Simulation summary

At the GGA-PBEsol level, HfCoGe2Si2 (R3m) shows a resistivity ρ at 300 K of 19.8 micro-ohm cm.

According to GGA-PBEsol, CaMgPtGe2 (I-4m2) has a resistivity ρ at 300 K of 14.4 micro-ohm cm.